DFT results

[GGA-PBEsol] Y2Au2Sn in P42/mnm, r2SCAN structure: Sharvin conductance per unit area through the (001) plane = 0.388 ×10¹⁵ S/m², Sharvin conductance per unit area through the (100) plane = 0.211 ×10¹⁵ S/m², Sharvin conductance per unit area through the (110) plane = 0.210 ×10¹⁵ S/m², Sharvin conductance per unit area through the (101) plane = 0.336 ×10¹⁵ S/m², Sharvin conductance per unit area through the (111) plane = 0.310 ×10¹⁵ S/m²
[LAK] CaPdIn2 in Cmcm, No. 63, crystal structure from r2SCAN, cell edges a, c, b in order of increasing length: Sharvin conductance per unit area through the (001) plane = 0.546 ×10¹⁵ S/m², Sharvin conductance per unit area through the (100) plane = 0.476 ×10¹⁵ S/m², Sharvin conductance per unit area through the (010) plane = 0.387 ×10¹⁵ S/m², Sharvin conductance per unit area through the (110) plane = 0.469 ×10¹⁵ S/m², Sharvin conductance per unit area through the (101) plane = 0.494 ×10¹⁵ S/m², Sharvin conductance per unit area through the (011) plane = 0.509 ×10¹⁵ S/m²